Computed values

At the HISS level, LiZn$_{2}$ScSe$_{4}$ (I-42m) shows a lowest zone-center optical phonon frequency (negative if imaginary) of 74.68 cm^-1.

At the HISS level, Zr2SnS2Se4 (P3m1) (+2.4% uniaxial strain along [11-20]) shows a computed bandgap energy of 1.20 eV.

According to hybrid DFT (HSE06), Sr$_{2}$Ag$_{2}$AsPO$_{8}$ (Amm2) has a computed bandgap energy of 3.37 eV.

According to MACE-MPA-0 (machine-learned potential), Zr6In3CAs2 (Cm) has an incompressibility of 96 GPa.

At the MACE-MPA-0 (machine-learned potential) level, AgNi$_{4}$Zn$_{5}$ (P4/mmm) shows a heat of formation of -0.20 eV/atom.

At the TPSS level, PdAg (P-6m2) shows a near-Fermi-level density of states (DOS, window half-width ≈ 0.2 eV) of 0.477 states/eV per atom and a Fermi velocity averaged over the Fermi surface of 6.673 10⁵ m/s.

According to OFR2, Mg$_{2}$ScAl$_{3}$O$_{8}$ (R-3m) has an atomic volume of 10.1 A^3/atom.

According to r2SCAN+D3(BJ)-ATM, RbCdYBr6 (P312) (remark: without LO-TO splitting) has a highest phonon wavenumber at q = 0 (without LO–TO splitting) of 203 cm^-1.